Task: estimate the HSE03 result for an ultrathin sheet of In2SeS (remark: doubtful).
Answer: ionization potential (IP) 6.64 eV

Q: What does PBE0@PBE give for a sheet of Bi2Te3 (+1% biaxial strain in its plane)?
A: The ionization potential (IP) is 6.01 eV.

Q: What does optB88-vdW give for an ultrathin sheet of ZrTiSn2S8 (in-plane ε_xx = ε_yy = +4%)?
A: The ionization potential (IP) is 7.01 eV.

Task: estimate the PBE+D4 result for an ultrathin sheet of GaTe.
Answer: ionization potential (IP) 5.33 eV

Task: estimate the SCAN result for a sheet of BiI3.
Answer: ionization potential (IP) 6.86 eV

Q: What does PBEsol give for an ultrathin sheet of WS2 (in-plane ε_xx = ε_yy = -1%)?
A: The ionization potential (IP) is 5.70 eV.

Task: estimate the r²SCAN result for an ultrathin sheet of GaSe.
Answer: ionization potential (IP) 6.05 eV

Q: What does SCAN give for an ultrathin sheet of CrI3?
A: The ionization potential (IP) is 5.98 eV.

Task: estimate the WC result for an ultrathin sheet of VReS4.
Answer: ionization potential (IP) 5.66 eV

Task: estimate the revPBE result for an ultrathin sheet of MoSTe (remark: doubtful).
Answer: ionization potential (IP) 4.29 eV

Q: What does PBE give for an ultrathin sheet of Bi2Sb2Te3Se3 (in-plane ε_xx = ε_yy = +0.8%)?
A: The ionization potential (IP) is 5.36 eV.

Task: estimate the RPBE result for an ultrathin sheet of PbCl2 (uniaxially strained by -0.5% along a shortest lattice vector).
Answer: ionization potential (IP) 7.37 eV

Q: What does HSE06@PBE give for a sheet of Pt3TeSSe4 (+1.6% uniaxial strain along a shortest lattice vector, other dimensions held) (remark: doubtful)?
A: The ionization potential (IP) is 6.16 eV.

Task: estimate the LDA result for an ultrathin sheet of CrS2.
Answer: ionization potential (IP) 6.11 eV

Q: What does r²SCAN give for a sheet of SnGeO2?
A: The ionization potential (IP) is 5.74 eV.

Q: What does HSE06@PBE give for a sheet of HfZrS4 (+2.4% uniaxial strain along a shortest lattice vector)?
A: The ionization potential (IP) is 6.99 eV.